First-principles data

crystal & symmetry & case & method & result \\
\hline
LiAgCrF$_6$ & C2/c, no. 15 & element: Cr & r²SCAN+U+V (U and V by linear response) & maximum atomic moment m$_{max}$ within r²SCAN+U+V 2.36 μB \\
Mn$_3$O(OH)$_5$ & P1, no. 1 & - & r²SCAN+U+rVV10 & ρ$_{calc}$ 3.65 g/cm³ \\
Sr$_2$CoO$_2$Cl$_2$ & I4/mmm, no. 139 & - & r²SCAN+U+rVV10 & theoretical band gap E$_g$ 2.86 eV \\
CuHg3Te4 & P-43m & - & DFT-r2SCAN & mean atomic volume 32.3 Å^3/atom \\
Ag$_3$F$_2$ & P6$_3$/mcm, no. 193 & - & DFT-HSE06 & ρ$_{calc}$ 7.87 g/cm³ \\
RbIn2SbO6 & C2/m & - & DFT-r2SCAN & magnetic moment 0.00 μB/atom \\
Ti2ZnN & P63/mmc & - & DFT-r2SCAN & mean atomic volume 13.0 Å^3/atom \\
KLuO$_2$ & R$\bar{3}$m, no. 166 & - & DFT-HSE06 & mean atomic volume 15.4 Å^3/atom \\